Calculated properties

Zn<sub>2</sub>Cd<sub>2</sub>SSe<sub>2</sub>Te [Amm2, no. 38] | MACE-MPA-0 (machine-learned potential) | formation enthalpy -0.60 eV/atom
MgHg<sub>2</sub>Se<sub>3</sub> [Cc, no. 9] | SevenNet-0 (machine-learned potential) | softest optical mode frequency at q = 0 (negative if unstable) 20.88 cm⁻¹
SnSi<sub>3</sub>CGe<sub>3</sub> [P3m1, no. 156] | HSE06 (remark: doubtful: it includes the strain energy of another functional's geometry) | formation enthalpy 0.24 eV/atom
Fe<sub>2</sub>Ni<sub>12</sub>GaGe [I4/mmm, no. 139] | PET-OMat-S (machine-learned potential) | G<sub>H</sub> 86.48 GPa | VRH Young's modulus 224.2 GPa | C<sub>11</sub> 316.2 GPa | C<sub>12</sub> 85.63 GPa | C<sub>13</sub> 148.8 GPa | C<sub>33</sub> 251.1 GPa